First-principles data

Compound; Symmetry; Functional; Shear modulus [GPa]; Young's modulus [GPa]
FePO4·H2O; C2/c, No. 15; r²SCAN+U; 45; 113
Ba2CuO2Br2; I4/mmm, No. 139; r²SCAN+rVV10; 29; 73
Sc5Sb2Te2; Cmce, No. 64; r²SCAN+rVV10; 38; 98
Y4CdS2; Cmcm, No. 63; r2SCAN meta-GGA; 36; 92
LiMg3Zn; R3m; r2SCAN meta-GGA; 30; 72
Ba2SbI; R-3m, No. 166; r²SCAN+rVV10; 14; 34
YAg6Si2; P4/mmm, No. 123; r2SCAN meta-GGA; 36; 96
C49 hafnium disilicide; -; r²SCAN+rVV10; 105; 251
ScZr4N; C2/c, No. 15; r2SCAN meta-GGA; 54; 138
BiSc6S4; Cmcm, No. 63; r²SCAN+rVV10; 44; 115
BaAu2P4; Fddd, No. 70; r2SCAN meta-GGA; 16; 42
Hf2AsP; P63/mmc; r2SCAN meta-GGA; 77; 195